First-principles data

[r2SCAN+rVV10] amorphous phase of Zn₂SiO₄, reaction Si-O + H2 → Si-H + H-O of one molecule with one Si-O bond, one reaction site chosen for a low transition state: 1.62 Å bond, attacked Si 4-fold coordinated by O, leaving O linked to 1 Si and 2 Zn, making angles of 120° and 141° with the bond (remark: a learned potential made the glass): calculated supercell bandgap at the Γ point prior to insertion of the molecule = 2.75 eV, calculated reactant-state energy gap of the cell at the Gamma point (molecule alongside) = 2.85 eV
[r2SCAN+rVV10] unsupported (100) nanosheet comprising 6 cationic layers of antipolar Pbca-ZrO₂, indexing cell: 10.1 × 5.3 × 5.1 Å, adsorbate: O (as peroxide), coverage per face: 1 O per 27 Å² cell (remark: not checked against measurements; the bare film is only metastable): ΔE per O added as peroxide (from bare film + O₂, ΔE < 0 favourable) = 0.049 eV, change in ionization potential relative to the bare film (from the bulk VBM, averaged over both surfaces) = 0.04 eV